Computed values

r2SCAN+rVV10 gives the ZrNbN2 (11-20) surface [P-6m2, #187] (thickness t = 7.7 Å) an electronic density of states near the Fermi level (within about 0.2 eV) of 0.559 states/eV per atom. PBE gives zinc on the platinum site (Zn_Pt) (6-fold site) in BaPt5 [P6/mmm, #191] (Zn doping level: 6.67%) an a-axis length of 5.615 angstrom, a c-axis length of 4.330 angstrom, a ⟨d_NN⟩ (dopant site, 6-fold coordination) of 2.693 angstrom and a volumetric strain based on volume per atom of -0.203 %. PBEsol predicts that the vanadium aluminium carbide MAX phase (10-10) surface (thickness t = 12.5 Å) has a work function of 3.90 eV. PBEsol gives the (100) surface of titania(B) (thickness t = 17.5 Å) an electron affinity of 4.73 eV. As measured, TiO2 (phase not stated) has an electron affinity of 4 eV. HSE06@PBE predicts that the GaBN2 (11-20) surface [P3m1, #156] (thickness t = 5.7 Å) has a calculated band-gap energy of 3.12 eV. revPBE gives the fluorite-type nickel disilicide (110) surface (thickness t = 9.6 Å) an electronic density of states near the Fermi level (within about 0.2 eV) of 0.328 states/eV per atom. PET-OMat-S (machine-learned potential) gives Zr2Ti2C3N [R3m, #160] a bulk elastic modulus of 228 GPa. PBE predicts that WS2 [P63/mmc] has a calculated minimum direct band gap of 1.838 eV. As measured, WS2 (P63/mmc) has a smallest direct gap of 1.98 eV (300 K, A exciton transition energy, exciton binding not added). PBE predicts that a neutral Ge vacancy (next to 3 S and 3 Se) in SnGe3SSe3 [R3m] (32-atom cell, from the pure elements) has an energy of formation of 0.54 eV. rigid-ion Morse (force field) predicts that the ilmenite magnesium metastannate (11-20) surface (thickness t = 5.2 Å) has a surface formation energy of 1.83 J/m^2. r2SCAN gives the neutral hydrogen interstitial (H_i) in digold trioxide [Fdd2, #43] (supercell of 30 atoms, under gold-rich conditions) an energy of formation of -0.42 eV. PBEsol gives Fe3Co4Ni5 [Pmmm] an electronic density of states near the Fermi level (within about 0.4 eV) of 0.905 states/eV per atom, a spin polarisation near the Fermi level of -54.41 % and a maximum spin magnetic moment on a single atom of 2.754 μB.